Calculated properties

Calculations on one molecule of H2S on freestanding holey graphene with one carbon hexagon removed and the 6 C atoms bordering the hole exchanged for O with transition-state theory on rev-vdW-DF2 on r2SCAN+rVV10 geometries (remark: not checked against measurements; rough, by a factor of ten or more; no tunnelling) yield a log10 of the rate of crossing the barrier through the sheet in s⁻¹ (per opening, from the gas at 1 bar, 25 °C) of -14.2 and a log10 of the rate of crossing the barrier through the sheet in s⁻¹ (per opening, from the gas at 1 bar, 400 °C) of -3.4.
With transition-state theory on HSE06-D3(BJ) on r2SCAN+rVV10 geometries, we obtain for one He atom on free-standing monolayer h-BN with a single B vacancy (remark: not checked against measurements; rough, by a factor of ten or more; no tunnelling) a log10 of the rate of crossing the barrier through the sheet in s⁻¹ (per opening, from the gas at 1 bar, 25 °C) of -24.1 and a log10 of the rate of crossing the barrier through the sheet in s⁻¹ (per opening, from the gas at 1 bar, 400 °C) of -6.9.
With transition-state theory on r2SCAN+rVV10, we obtain for one H2S molecule on free-standing nanoporous monolayer h-BN (one six-atom ring removed, 6 rim atoms each terminated by one H) (remark: not checked against measurements; rough, by a factor of ten or more; no tunnelling) a log10 of the rate of crossing the barrier through the sheet in s⁻¹ (per opening, from the gas at 1 bar, 25 °C) of -32.0, a log10 of the prefactor for crossing the barrier through the sheet in s⁻¹ (per opening, from the gas at 1 bar, 25 °C) of 2.9, a log10 of the rate of crossing the barrier through the sheet in s⁻¹ (per opening, from the gas at 1 bar, 400 °C) of -11.7 and a log10 of the prefactor for crossing the barrier through the sheet in s⁻¹ (per opening, from the gas at 1 bar, 400 °C) of 3.7.
With transition-state theory on HSE06-D3(BJ) on r2SCAN+rVV10 geometries, we obtain for one Ar atom on free-standing pristine monolayer InSe (remark: not checked against measurements; rough, by a factor of ten or more; no tunnelling) a log10 of the rate of crossing the barrier through the sheet in s⁻¹ (per opening, from the gas at 1 bar, 25 °C) of -78.8 and a log10 of the rate of crossing the barrier through the sheet in s⁻¹ (per opening, from the gas at 1 bar, 400 °C) of -31.6.
With transition-state theory on rev-vdW-DF2 on r2SCAN+rVV10 geometries, we obtain for a single He atom interacting with a perfect free-standing graphene monolayer (remark: not checked against measurements; rough, by a factor of ten or more; no tunnelling) a log10 of the rate of crossing the barrier through the sheet in s⁻¹ (per opening, from the gas at 1 bar, 25 °C) of -170.2 and a log10 of the rate of crossing the barrier through the sheet in s⁻¹ (per opening, from the gas at 1 bar, 400 °C) of -71.8.